DFT results

| crystal | space group | case | theory | result |
|---|---|---|---|---|
| Cu2MgSiSe3S | Cm, No. 8 | - | r²SCAN+rVV10 | magnetization M 0.00 μ_B/atom |
| SrAl2Si2 | P-3m1, No. 164 | - | r²SCAN | lowest energy change on exchanging the positions of two dissimilar atoms 1.79 eV |
| BaEr2CoO5 | Immm, No. 71 | - | r²SCAN+U | incompressibility 149 GPa |
| Cd2Ge2As3P | C2, No. 5 | - | HSE06 | bulk modulus K at the HSE06 level 65 GPa; elastic shear modulus μ at the HSE06 level 34 GPa; HSE06 Young's modulus 87 GPa |
| PtSiSb | Pbca, No. 61 | - | r²SCAN | ρ 9.79 g/cc; E_compound − E_competing phases -23 meV per atom; E_coh per atom 4.82 eV atom⁻¹ |
| BaSr7Ta16O48 | Cm, No. 8 | (2 0 -1) face | r²SCAN | γ_surf 1.08 J m⁻² |
| Mn4FeGa | C2/m, No. 12 | - | r²SCAN | maximum local magnetic moment 3.43 Bohr magnetons; magnetic polarization J 0.00 T; spin polarization ratio at the Fermi energy (absolute value) 0.00 %; energy of the lowest non-ferromagnetic order relative to the ferromagnetic state -170 meV per magnetic atom |
| Zr5C3As2 | R-3m, No. 166 | (01-15) face | GGA-PBEsol | γ_surf 1.91 J m⁻² |
| Ag24FeP23S24 | Cm, No. 8 | - | r²SCAN | incompressibility 57 GPa |
| Cd3(BO3)2 | P-1, No. 2 | (0 1 1) face | r²SCAN+rVV10 | γ_surf 0.79 J m⁻² |
| Cu2ZnIn2S5 | C222_1, No. 20 | - | r²SCAN+rVV10 | formation energy from the elements -0.70 eV atom⁻¹ |
| GaHf3N2 | P6_3/mmc, No. 194 | (0001) face | the study of adsorption in HSE06+D4 (starting from r²SCAN's structures) | H adsorption energy (HSE06+D4) -1.56 eV |